Task: estimate the TASK result for the point defect Te_Cl (site 1 of 2) in KNa2YCl6 [No. 146] (1 out of 18).
Answer: total spin moment per cell 1 μ_B and maximum local spin moment 0.504 μ_B

Q: What does SCAN give for V substituting for Te in NaMgLaTeO6 [P21/m] (1 in 4)?
A: The total spin moment per cell is 1 μ_B and the maximum local spin moment is 0.505 μ_B.

Q: What does MS0 give for the point defect Mn_Nb in tetragonal YNbO4 [No. 88] (1 out of 10)?
A: The total spin moment per cell is 2 μ_B and the maximum local spin moment is 1.576 μ_B.

Task: estimate the r²SCAN+rVV10 result for a neutral K vacancy in K2BaMnV2O8 [P-3m1] (28-atom cell).
Answer: total spin moment per cell 9 μ_B and maximum local spin moment 4.303 μ_B

Q: What does DFT-r2SCAN give for a neutral Ba vacancy in BaLaCuS2Se [Cmcm] (36-atom cell) (remark: doubtful: the moment doesn't fit the electron count, so bands are partly filled on this k-mesh)?
A: The total spin moment per cell is 1.726 μ_B and the maximum local spin moment is 0.231 μ_B.

Task: estimate the DFT-r2SCAN result for the point defect Co_Mn in MnGa12 [No. 204] (1 out of 4) (remark: doubtful: two programs disagree under PBEsol).
Answer: total spin moment per cell 7.028 μ_B and maximum local spin moment 3.350 μ_B

Task: estimate the DFT-PBEsol result for the neutral point defect V_Se (site 3 of 4) in KCr5Se8 [No. 12] (28-atom supercell) (remark: doubtful: it relaxed to a cell whose proportions differ from the given one's by over 8%).
Answer: total spin moment per cell 31.99 μ_B and maximum local spin moment 3.207 μ_B

Task: estimate the r²SCAN+rVV10 result for a neutral Li interstitial in CoC6N6H3 [P-31m] (32-atom cell).
Answer: total spin moment per cell 1 μ_B and maximum local spin moment 0.824 μ_B